Calculated properties

Co$_{4}$NiSi$_{10}$ [P$\bar{1}$], point defect $\mathrm{Ir_{Co}}$ (site 2 of 2), 1 in 8; DFT-PBE; lattice constant a: 3.815 Å; lattice constant b: 6.611 Å; lattice constant c: 8.573 Å; mean distance from the doped site to its 8 nearest neighbours: 2.446 Å; change in volume per atom: 2.116 %
S [P3121], Bi substituting for S, 1 in 27; DFT-PBE; substitution energy: 0.44 eV
InAlO$_{3}$ [R3c]; DFT-PBE; volume: 10.6 Å³/atom
orthorhombic SrHfO$_{3}$ [Pnma], point defect $\mathrm{Ta_{Hf}}$, 25% Ta; DFT-r2SCAN; lattice constant a: 5.764 Å; lattice constant b: 8.143 Å; lattice constant c: 5.755 Å; mean distance from the doped site to its 6 nearest neighbours: 2.024 Å; change in volume per atom: -1.085 %
BaSi2 [P6/mmm], Y substituting for Ba, 1 in 12; DFT-PBE (remark: doubtful: it includes the strain energy of another functional's geometry); substitution energy: 0.17 eV
(11$\bar{2}$0) Pb$_{2}$SnS$_{2}$Se surface [P3m1], 8.5 Å film; HSE06@PBE; theoretical smallest direct gap: 1.723 eV
MgCd$_{3}$O$_{4}$ [Cmc2$_{1}$]; r2SCAN+rVV10; theoretical band gap: 0.81 eV
Na$_{6}$PbO$_{5}$ [I4mm]; DFT-HSE06; theoretical smallest direct gap: 2.499 eV